First-principles data

| formula | space group | case | theory | remark | result |
|---|---|---|---|---|---|
| YSc2InN | P2/m | W substituting for Sc, 1 in 12 | HSE06 | - | DOS near E_F (about ±0.4 eV) 0.390 states/eV per atom |
| CuCN2 | Cmcm | sheet, 1 layer | r²SCAN+D3(BJ) | - | mean nearest-neighbour (NN) spacing 1.405 Å; z_max − z_min of the atomic positions 0.000 Å; a-axis lattice constant 2.924 Å; lattice constant b 5.026 Å |
| ReRb2Cl6 | Fm-3m | - | PBEsol | not the ground state | maximum local spin moment 1.916 μB |
| Cu2Ag | I4/mmm | - | EAM (force field) | - | cell volume per atom 13.7 Å³ per atom |
| Mg3Y3RhCuZn | P3 | Zr substituting for Y, 1 in 9 | BEEF-vdW | doubtful: it includes the strain energy of another functional's geometry | ΔE_sub 0.56 eV |
| AuSrP(11-20) surface | P-6m2 | thickness t = 8.6 Å | v2-sregTM | - | electron affinity (EA) 3.18 eV |
| Zn3MgO4(010) surface | Cmcm | thickness t = 7.8 Å | HSE06 | - | electron affinity (EA) 4.36 eV |
| CaMg2PBi | P3m1 | neutral vacancy on the Bi sublattice (V_Bi), 45-atom supercell, elemental reference states | LDA | doubtful: it includes the strain energy of another functional's geometry | ΔE_f 2.45 eV |
| TaCs3O4 | I-42m | - | PBEsol | - | directionally averaged hole effective mass (harmonic mean) 2.315 m_e; G_Hill 7.12 GPa; VRH Young's modulus 19.73 GPa; elastic modulus C11 38.30 GPa; elastic modulus C12 22.78 GPa |
| Al3MnY3Ge2(10-10) surface | P-62m | thickness t = 17.9 Å | MS0 | not the ground state | WF 2.91 eV |
| Ga4Mn3YO12 | Im-3 | - | SevenNet-0 (machine-learned potential) | not the ground state | G_Hill 82.80 GPa; VRH Young's modulus 215.2 GPa; elastic modulus C11 280.7 GPa; elastic modulus C12 128.3 GPa; elastic modulus C44 87.52 GPa; frequency of the highest optical mode at Γ in the computed cell 598.1 cm⁻¹ |
| NiIrSr2O6(100) surface | I4/m | thickness t = 10.9 Å | vdW-DF2 | - | DOS near E_F (about ±0.2 eV) 0.391 states/eV per atom; spin polarization ratio near the Fermi energy -4.66 %; maximum local spin moment 1.349 μB |